DFT results

| crystal | space group | functional | result |
|---|---|---|---|
| WSeS | P-3m1 | r2SCAN+rVV10 | tungsten 5d occupation number per atom 4.9; centre of gravity of the occupied W 5d states with respect to the top of the valence band -3.57 eV; selenium 4p occupation number per atom 4.2; centre of gravity of the occupied Se 4p states with respect to the top of the valence band -3.64 eV; sulfur 3p occupation number per atom 4.3; centre of gravity of the occupied S 3p states with respect to the top of the valence band -4.36 eV |
| tetragonal SrRu4B4 | P4_2/n | r²SCAN | modulus of the ruthenium nuclear quadrupole coupling e²Qq/h 106 MHz; Ru NQR frequency ν_NQR (highest line) 30.8 MHz; boron electric field gradient (Vzz) 1.36 ×10²¹ V/m²; asymmetry parameter of the electric field gradient at B 0.43; modulus of the boron nuclear quadrupole coupling e²Qq/h 1.34 MHz; B NQR frequency ν_NQR (highest line) 0.690 MHz |
| orthorhombic EuSi6ON8 | Imm2 | HSE06 | calculated band gap 3.68 eV |
| orthorhombic TaCo3Zn2 | Cmmm | r²SCAN | DOS(EF) (with SOC) 0.30 per eV per atom; cohesion energy calculated with SO coupling 4.18 eV per atom |
| langbeinite-type K2Be3Mn2F12 | - | r2SCAN+U | formation enthalpy -3.28 eV per atom |
| trigonal CsMnRhCl6 | P312 | r2SCAN+U+rVV10 | Weiss temperature 0.35 K |
| Rb2KTaSe4 | I-42m | r2SCAN+rVV10 | calculated Eg^dir 2.34 eV; calculated band gap with SOC 2.27 eV |
| trigonal PdGeIrO6 | P-31c | r²SCAN | magnetization M 0.11 μ_B/atom |